DFT results

We ran CCSD(T)//ωB97X-D3(BJ) on O⁻ production by DEA to gas-phase NiOF with NiF as the neutral fragment (remark: not checked against measurements; some of this molecule's thresholds have a large triples correction) and found that its thermochemical threshold Eth(0 K) is 2.77 eV.